1. Ag₂TcF₆ (space group P3̄m1): r²SCAN-L (remark: doubtful: it includes the strain energy of another functional's geometry) E_f -1.64 eV per atom
2. Ni₃Ag₆InSb (space group Cm), -1% uniaxial strain along [010]: DFT (r2SCAN) longest Ni–neighbour distance in the first coordination sphere 3.005 Å
3. antifluorite potassium hexachlororhenate: TASK (remark: not the ground state) largest local magnetic moment (spin contribution) 2.467 Bohr magnetons [measured: ordered moment 2.7 μB (for Re, neutron diffraction)]
4. cadmium telluride (space group P3̄m1): DFT (LDA) electron band mass 0.11 m0 [measured: CdTe (F-43m): electron mass 0.11 m_e (298 K)]